Calculated properties

When MnCu4Zn15 in P4/mmm is calculated with r²SCAN, the ρλ along the worst axis is 13.5 ×10⁻¹⁶ Ω m² and the degree of spin polarization of the current is 35 %.